Crystal; Case; Method; Remark; Equivalent sphere diameter below which it is more stable than the wurtzite (P63mc) phase (at that phase's density) [nm]
Wulff-shaped particle of zinc blende (F-43m) ZnO; with water at a chemical potential of -1.5 eV from a free molecule's energy at 0 K, from bulk and surface energies alone; PBEsol on r2SCAN+rVV10 geometries; the same calculation in r2SCAN+rVV10 missed its lab check; 4.6